Simulation summary

[r2SCAN+U] MnGa2AsO8 (Cmmm, no. 65): width of hyperbolic range = 0.00 eV, mean interband ε2 from 800 to 2500 nm = 2.3